Calculated properties

HSE06 run on monoclinic As2Se3 (space group P21/c), Nb on As's site, on the 4e site with 3 Se neighbours at a mean 2.43 Å finished: distance from the Nb atom to its nearest neighbour, Se (charge -1) = 2.44 Å, displacement of the Nb atom from the lattice site (charge -1) = 0.78 Å, distance from the Nb atom to its nearest neighbour, Se (charge -2) = 2.35 Å, displacement of the Nb atom from the lattice site (charge -2) = 1.31 Å
DD-RSH-CAM run on rhombohedral dibismuth triselenide (space group R-3m, rhombohedral), substitutional niobium on the bismuth site finished: distance from the Nb atom to its nearest neighbour, Se (charge +2) = 2.51 Å, displacement of the Nb atom from the lattice site (charge +2) = 0.12 Å, distance from the Nb atom to its nearest neighbour, Se (charge +1) = 2.57 Å, displacement of the Nb atom from the lattice site (charge +1) = 0.18 Å